First-principles data

Calculations on Co2VO4 in Pmn21 with r²SCAN+U yield a modulus of rigidity of 39 GPa and a modulus of elasticity in tension of 110 GPa.
Calculations on B35 CoSn with DFT-r2SCAN yield a magnetization M of 0.00 Bohr magnetons per atom.